Computed values

formula	space group	case	expt.	functional	calculated smallest direct gap [eV]
Cu2CdSiS4	I-42m	(100) surface, 10.8 Å film	bulk Cu2CdSiS4 (orthorhombic, Pmn21): band gap 2.45 eV	GGA-PBEsol	1.145